{"compound": "RbNaCdO2", "space_group": "C2/m", "method": "MVS", "remark": "doubtful", "hole mass (harmonic mean over directions) [m_e]": 1.250}
{"compound": "NaLiSc2Te4", "space_group": "I-4", "method": "LDA", "hole mass (harmonic mean over directions) [m_e]": 2.520}
{"compound": "Al4PAs2Sb", "space_group": "R3m", "method": "LDA", "hole mass (harmonic mean over directions) [m_e]": 0.255}
{"compound": "SiSbSe3", "space_group": "R-3", "method": "r²SCAN+D3(BJ)", "hole mass (harmonic mean over directions) [m_e]": 0.580, "shear modulus (Hill average) [GPa]": 14.78, "Young's modulus (Hill average) [GPa]": 37.83, "elastic constant C11 [GPa]": 81.10, "elastic constant C12 [GPa]": 31.24}